Simulation summary

Calculations on the (100) surface of Li5CuO4 (C2/m) (8.9 Å film) with r2SCAN meta-GGA yield a surface energy of 1.60 J/m2. Calculations on the PtAg(010) surface (Pmmn, #59) (film thickness 9.4 Å) with r2SCAN meta-GGA (remark: doubtful: the cells may differ in a second way, such as a distortion that only some of them made, so their differences needn't come from the stated change) yield a surface energy of 1.13 J/m2. Calculations on the (010) surface of Al2AsSb (Pmc21) (21.7 Å film) with DFT-LDA yield a surface energy of 0.66 J/m2. Calculations on the BaZn2Bi2(100) surface (I4/mmm, #139) (film thickness 10.0 Å) with SOGGA (remark: doubtful: it includes the strain energy of another functional's geometry) yield a surface energy of 0.50 J/m2. Calculations on the Ti4GaC2S(11-20) surface (P-6m2, #187) (film thickness 7.8 Å) with DFT (PBEsol) yield a surface energy of 2.54 J/m2. With DFT (PBEsol), we obtain for the PbB2Se4(100) surface (I422, #97) (film thickness 11.1 Å) a surface energy of 0.24 J/m2. With HSE06 hybrid DFT, we obtain for the Zr2TiGa2(100) surface (P4/mbm, #127) (film thickness 10.5 Å) (remark: doubtful: it includes the strain energy of another functional's geometry) a surface energy of 2.20 J/m2. Calculations on the ordered Cs0.75Na0.25Te(010) surface (Immm, #71) (film thickness 16.1 Å) with PBEsol+D3 (remark: doubtful: it includes the strain energy of another functional's geometry) yield a surface energy of 0.40 J/m2. Calculations on the Fe2Co3Ni2(100) surface (C2/m, #12) (film thickness 11.5 Å) with r2SCAN meta-GGA yield a surface energy of 2.57 J/m2. Calculations on the Ca2PdCuAl4(010) surface (Amm2, #38) (film thickness 8.3 Å) with HISS (remark: doubtful: it includes the strain energy of another functional's geometry) yield a surface energy of 1.27 J/m2. With HSE12, we obtain for the TaGe(001) surface (P213, #198) (film thickness 12.7 Å) (remark: doubtful: it includes the strain energy of another functional's geometry) a surface energy of 2.17 J/m2. Calculations on the GaAl2PSb2(100) surface (Imm2, #44) (film thickness 4.2 Å) with HSE06 hybrid DFT yield a surface energy of 0.50 J/m2. Calculations on the Hf2MoPtSi2(100) surface (Pmn21, #31) (film thickness 11.1 Å) with HSE06 hybrid DFT (remark: doubtful: it includes the strain energy of another functional's geometry) yield a surface energy of 2.52 J/m2. Calculations on the Hf3Au5(110) surface (P4/mmm, #123) (film thickness 4.9 Å) with r2SCAN+rVV10 (remark: doubtful: it includes the strain energy of another functional's geometry) yield a surface energy of 1.59 J/m2. Calculations on the HfZr4C4(101) surface (I4/m, #87) (film thickness 11.8 Å) with PET-MAD-S 1.6 (machine-learned potential) yield a surface energy of 2.56 J/m2. Calculations on the CaTlSbCl6(11-20) surface (P312, #149) (film thickness 7.0 Å) with r2SCAN meta-GGA yield a surface energy of 0.18 J/m2. Calculations on the Ag(311) surface (film thickness 4.9 Å) with r2SCAN+SOC (remark: doubtful: it includes the strain energy of another functional's geometry) yield a surface energy of 1.06 J/m2. Experimentally, Ag (Fm-3m) has a mean surface energy of 1.14 J/m² (crystal-vapour). Calculations on the La6NO5(010) surface (C2/m, #12) (film thickness 16.3 Å) with r2SCAN meta-GGA yield a surface energy of 1.28 J/m2. Calculations on the NaMg2AlSe4(100) surface (I-42m, #121) (film thickness 12.6 Å) with DFT (PBEsol) yield a surface energy of 0.57 J/m2. With HSE06 hybrid DFT, we obtain for the TiNbAlN(11-20) surface (P-6m2, #187) (film thickness 4.5 Å) (remark: doubtful: it includes the strain energy of another functional's geometry) a surface energy of 2.27 J/m2. With DFT (PBEsol), we obtain for the C54 TiGe2(110) surface (Fddd, #70) (film thickness 6.5 Å) a surface energy of 1.53 J/m2. Calculations on the Ti3Ge2(100) surface (P4/mbm, #127) (film thickness 13.5 Å) with DFT (PBEsol) yield a surface energy of 2.48 J/m2. With DFT (PBEsol), we obtain for the Zn3SSeTe(100) surface (Imm2, #44) (film thickness 4.0 Å) a surface energy of 0.32 J/m2. Calculations on the BaAuSn(100) surface (Imm2, #44) (film thickness 4.9 Å) with DFT (PBEsol) yield a surface energy of 0.69 J/m2. With DFT (PBEsol), we obtain for the HfTiNiSi2(100) surface (I-4m2, #119) (film thickness 9.5 Å) a surface energy of 1.83 J/m2. Calculations on the (0001) surface of SnNi2Se3 (P-3m1) (10.1 Å film) with MACE-MPA-0 (machine-learned potential) yield a surface energy of 0.21 J/m2. With HSE06 hybrid DFT, we obtain for the Ti4TaRu(010) surface (C2/m, #12) (film thickness 8.9 Å) (remark: doubtful: it includes the strain energy of another functional's geometry) a surface energy of 2.27 J/m2. Calculations on the Mg2ScZn(100) surface (I4/mmm, #139) (film thickness 6.8 Å) with r2SCAN+D3(BJ) (remark: doubtful: it includes the strain energy of another functional's geometry) yield a surface energy of 1.33 J/m2. With BEEF-vdW, we obtain for the PdZn8(100) surface (I4/mmm, #139) (film thickness 8.1 Å) (remark: doubtful: it includes the strain energy of another functional's geometry) a surface energy of 0.77 J/m2. Calculations on the (001) surface of Hf2Sb (I4/mmm) (9.4 Å film) with DFT (PBEsol) yield a surface energy of 2.49 J/m2. Calculations on the β-MoNi4(101) surface (film thickness 11.9 Å) with DFT (PBEsol) yield a surface energy of 3.11 J/m2. Calculations on the LaGa2Al4(100) surface (Cmmm, #65) (film thickness 8.5 Å) with HSE06 hybrid DFT (remark: doubtful: it includes the strain energy of another functional's geometry) yield a surface energy of 0.86 J/m2.